- the product complex of the gas-phase ligand exchange Rh(hfac)(CO)2 + SiH2Cl2 → RhCl(CO)2 + SiH2ClOC(CF3)(CHC(CF3)(O)), singlet; hfac: hexafluoroacetylacetonate: ωB97X-D3(BJ) entropy at 298 K and 1 bar relative to the separated reactants -175.4 J/(mol K), Rh-Cl distance (additional bond between the two reactants) 2.39 Å, Rh-Cl Mayer bond order (additional bond between the two reactants) 0.48, total Hirshfeld charge on the first reactant's atoms 0.20 e
- rock salt Zn0.67Mg0.33O with S on 4.17% of the anion sites, cell and ions relaxed to zero stress, single Zn32Mg16O46S2 SQS cell: DFT (LDA) (remark: not checked against measurements) lattice constant a 4.235 Å
- hydrogenated amorphous silicon carbide (SiC:H) with 42% H (modelled as Si40C44H60), reaction Si-CH3 + CH3OH → Si-OCH3 + CH4 of one molecule with one Si-CH3 bond, at one 1.89 Å bond picked for a low product, with the attacked Si bonded to 4 C, and the leaving C to 3 H and 1 Si at angles of 104°, 109° and 122° to the bond: r2SCAN+rVV10 (remark: this method missed its lab check on reaction energies; the glass is a bond-switching model) free energy of reaction (each gas at 1 bar, with the by-product removed to the gas, 25 °C) -1.40 eV, free energy of reaction (each gas at 1 bar, with the by-product removed to the gas, 400 °C) -1.28 eV, free energy of reaction (each gas at 1 bar, with the by-product removed to the gas, 900 °C) -1.13 eV
- Co at the Σ5 (001) twist grain boundary in fcc Cu, 1.56 solute atoms per nm²: RPBE (remark: the same calculation in r2SCAN missed its lab check; the functionals disagree on the sign) segregation energy from its most stable site in bulk Cu (negative if bound) (most stable site) 0.07 eV
- oxygen vacancy in 2:1:3 amorphous In-Ga-Zn oxide (In:Ga:Zn cation ratio), mean across sites: HISS + transition-state theory with r2SCAN prefactors (remark: a learned potential made the glass; not checked against measurements; leaves out hops that are too fast for the theory, which lowers the mean) log10 of the lowest-barrier hop's rate per second (charge +2, the vacancy moves, at 400 °C) 7.7
- Ge(100)-(2×1), with one H on each dimer atom, reaction Ge-H* + TiCl4 → Ge-Cl* + TiHCl3 (ligand's swap with surface hydrogen), 1.28 nm² cell: HSE06-D3(BJ)//r2SCAN+rVV10 (remark: not checked against measurements) adsorption energy before reaction (negative if bound) -0.64 eV, reaction energy (from the separated reactants to the separated products) 1.00 eV, reaction energy (from the separated reactants to the adsorbed products, before desorption) 0.32 eV, desorption energy of the gaseous product 0.68 eV
- Si(111) with every top Si atom bearing a single H, etch step (*Si)SiBr3 + Br(g) → *Si• + SiBr4(g) (Br• breaking the last Si-Si back bond; once the site has reacted with 2 HBr), lateral cell area of 1.15 nm²: RPBE//r2SCAN+rVV10 (remark: not checked against measurements; without the halogen atom's spin-orbit coupling) adsorption energy before reaction (negative if bound) -0.21 eV, reaction energy (from the separated reactants to the separated products) -2.96 eV
- reaction Co(CH3C(O)CC(CH3)O)(acac)2* → Co(acac)2* + CH3C(O)CC(CH3)O* on Co/Si-terminated CoSi2(110), acac: acetylacetonate: rev-vdW-DF2 (remark: the barrier may be too low, as DFT didn't follow the whole path; the saddle is mainly another motion than the bond's breaking) Co-O distance in the transition state (breaking bond) 2.95 Å, magnitude of the transition state's imaginary frequency (rigid slab) 81 cm-1, net Bader charge on the adsorbate in the transition state -3.58 e, zero-point correction to the forward barrier 0.00 eV
- ZnCu in Pm-3m, under uniaxial tension along [111], all other stress components relaxed: DFT (r2SCAN) (remark: past the first instability in r2SCAN) transverse strain (perpendicular to the load and to [1-10], at 5% tensile strain) -1.0 %, transverse strain (perpendicular to the load and to [1-10], at 7.5% tensile strain) -1.5 %, transverse strain (perpendicular to the load and to [1-10], at 10% tensile strain) -2.1 %, transverse strain (perpendicular to the load and to [1-10], at 12.5% tensile strain) -2.5 %, transverse strain (perpendicular to the load and to [1-10], at 15% tensile strain) -3.1 %, transverse strain (perpendicular to the load and to [1-10], at 17.5% tensile strain) -3.6 %
- amorphous phase of Sc2O3, one Ar atom, at one cell's bottleneck, in a ring of 4 Sc and 4 O atoms, centred 1.15 Å from the nearest atom of the undisturbed glass, closest contact Ar to O 2.44 Å: r2SCAN+rVV10 (remark: a learned potential made the glass; bonds of the glass change; a lower path may be missing) length of the hop over the barrier 3.3 Å, largest net move of an atom of the glass in the hop over the barrier 0.5 Å, barrier of that single hop from its shallower side (at coarser settings) 0.53 eV, barrier of that single hop from its deeper side (at coarser settings) 1.18 eV
- oxygen vacancy near the GeO2/Ge(001) interface, 2.1 Å into the amorphous GeO2 from interface 1, total charge +1, reaction: Ge-H-Ge → Ge-Ge + H on a nearby anion: r2SCAN + transition-state theory with a kT/h prefactor (remark: one path at one site in one model; the products have a lower arrangement; not checked against measurements) log10 of the zero-point-corrected reverse rate per second (at 125 °C) -15.3, log10 of the zero-point-corrected reverse rate per second (at 400 °C) -3.5
- amorphous In-Ga-O with In:Ga = 1:2, O vacancy holding one H (charge +1): DFT (r2SCAN) (remark: not checked against measurements; a learned potential made the glass; with the core hole its sign may differ; some sites aren't minima in HSE06; some sites include a lasting rearrangement of the glass) scatter (1σ) of the initial-state O 1s binding-energy shift (among 24 sites, each averaged over the O within 4 Å of the defect, relative to the same atoms without it) 0.09 eV